First-principles data

| Crystal | Symmetry | Case | Theory | Remark | Result | measured |
|---|---|---|---|---|---|---|
| WMoS4 | P-3m1 | neutral S vacancy (site 3 of 4), 48-atom cell, from the pure elements | PBE+D3(BJ) | - | formation enthalpy 3.34 eV | - |
| 1T-tin(IV) selenide | - | sheet, 3L | HSEsol | - | calculated electronic band gap 1.22 eV | bulk SnSe2 (P-3m1): band gap = 1.02 eV |
| AlBN2 | R3m | - | SevenNet-0 (machine-learned potential) | - | formation energy -1.02 eV/atom | - |
| GaAlO<sub>3</sub> | R32, #155 | neutral V<sub>Al</sub>, 40-atom supercell, referenced to the pure elements | DFT (r2SCAN) | - | formation enthalpy 12.91 eV | - |
| Ta<sub>3</sub>Si<sub>5</sub>Ge | C2, #5 | - | DFT (r2SCAN) | - | density of states within about 0.4 eV of the Fermi energy 0.282 states/eV per atom | - |
| TaWMoP3 | P3m1 | Ti substituting for Ta, 1 in 4 | PET-OMAD-S (machine-learned potential) | - | substitutional energy -0.69 eV | - |
| InMn2AlGe2 | P4mm | - | MS2 | doubtful: it includes the strain energy of another functional's geometry | formation energy -0.13 eV/atom | - |
| MgZn<sub>3</sub>O<sub>4</sub>(11-20) | P3m1, #156 | d<sub>slab</sub> = 4.9 Å | vdW-DF | doubtful: it includes the strain energy of another functional's geometry | surface energy γ 1.37 J/m^2 | - |
| GaAl7N8 | Cm | neutral Al vacancy (site 6 of 7), 32-atom cell | DFT (r2SCAN) | - | largest on-site spin moment 0.505 Bohr magnetons | - |
| Hg2Zn3S5 | - | (11-20) film, about 8 Å thick (on the ordered crystal's own axes), with Se for the outermost S | DFT (LDA) | - | E<sub>vac</sub> − E<sub>CBM</sub> 4.37 eV | - |
| KYS<sub>2</sub>(11-20) | R-3m, #166 | d<sub>slab</sub> = 4.1 Å | PET-MAD-S 1.6 (machine-learned potential) | - | surface energy γ 0.61 J/m^2 | - |
| NbSnPtSe<sub>2</sub>S<sub>4</sub> | - | sheet | DFT-PBEsol | doubtful | work function Φ 4.78 eV | - |
| zirconium oxide | P4<sub>2</sub>/nmc, #137 | Sc<sub>Zr</sub>, 1 in every 8 substituted | DFT (r2SCAN) | - | unit-cell edge length a 3.619 Å; unit cell dimension c 5.176 Å; ⟨d⟩ from the doped site to its 4 NNs 2.097 Å; relative variation of the volume per atom -0.065 % | - |
| alumotantite (aluminium tantalate) | - | (010) slab, d<sub>slab</sub> = 11.3 Å | DFT-PBE | doubtful: it includes the strain energy of another functional's geometry | surface energy γ 1.14 J/m^2 | - |
| Pt<sub>5</sub>NiGe<sub>3</sub>Si | Amm2, #38 | Sb<sub>Ge</sub> (7-fold site), 1 in every 9 substituted | DFT (r2SCAN) | - | substitutional energy 0.60 eV | - |
| Bi4SbAs3 | R3m | - | PET-OMAD-S (machine-learned potential) | - | Voigt–Reuss–Hill shear modulus 21.88 GPa; Young's modulus (Voigt–Reuss–Hill average) 56.04 GPa; c<sub>11</sub> 84.62 GPa; c<sub>12</sub> 31.01 GPa; c<sub>13</sub> 28.90 GPa; c<sub>33</sub> 49.58 GPa | - |